First-principles data

RhPdZnSn [F-43m] by r2SCAN → electrons per atom (filled shells, Rh 4d) 8.7, band centre from the Fermi level (filled shells, Rh 4d) -2.57 eV, electrons per atom (filled shells, Pd 4d) 9.4, band centre from the Fermi level (filled shells, Pd 4d) -3.72 eV, electrons per atom (filled shells, Zn 3d) 10, band centre from the Fermi level (filled shells, Zn 3d) -7.76 eV
PtRh4 [Immm] by r2SCAN → bulk modulus 282 GPa
AlZn7 [I4/mmm] by r2SCAN → resistivity times mean free path along worst axis 6.57 ×10⁻¹⁶ Ω m²
CdCuF6Li2 [C2/c] by r2SCAN+U → mean Bader charge (Li) 0.91 e, mean Bader charge (Cu) 1.44 e, mean Bader charge (Cd) 1.50 e, mean Bader charge (F) -0.80 e
MnCuGa2 [P4/mmm] by r2SCAN → magnetic moment 0.77 μB per atom
DyI6K2Tl [R3] by r2SCAN+rVV10 → nearest neighbours (Dy–I) 3.02 Å, nearest neighbours (Tl–I) 3.37 Å, nearest neighbours (K–I) 3.45 Å
LaNi2P2Sr [P-3m1] by r2SCAN → colour CIELAB (L*) 72, colour CIELAB (a*) 5, colour CIELAB (b*) 17, colour CIELAB (C*) 18
GeRhV6 [Pm-3] by r2SCAN → colour CIELAB (L*) 85, colour CIELAB (a*) 0.00, colour CIELAB (b*) 5, colour CIELAB (C*) 5
GdSI [Pmmn] by r2SCAN+rVV10 shifted to the HSE06 gap → refractive index at 589 nm (along a) 2.33, refractive index at 589 nm (along b) 2.25, refractive index at 589 nm (along c) 2.21
CaCu3O4 [Pm-3n] by r2SCAN → volume 10.7 Å³ per atom
F7Fr3Pb2 [I4/mmm] by r2SCAN shifted to the HSE06 gap+SOC → refractive index at 589 nm (across c) 1.76, refractive index at 589 nm (along c) 1.75
Al5Ba2SnSr3 [P-6m2] by r2SCAN → mean interband ε2 from 800 to 2500 nm 20
Ba5SrSb4 [C2/m] by r2SCAN+rVV10 → shear modulus 12.5 GPa, Young's modulus 32.6 GPa, Poisson ratio 0.30, density 4.84 g/cm³, hydrostatic bulk modulus 26.6 GPa, universal anisotropy index 0.85
C4H10N8O8 [P21/c] by r2SCAN+rVV10 → hole mass (at 7° from c) 2.9 m_e, hole mass (at 7° from the normal to the bc plane) 4.1 m_e, hole mass (along b) 8.2 m_e
CoPd [Cmmm] by r2SCAN → absorption of a small sphere in water (400 to 700 nm) 14 μm²/μm³, absorption of a small sphere in water (700 to 1350 nm) 4.4 μm²/μm³
HfZrTiPd4As4 [Pm] by r2SCAN → formation energy -0.82 eV per atom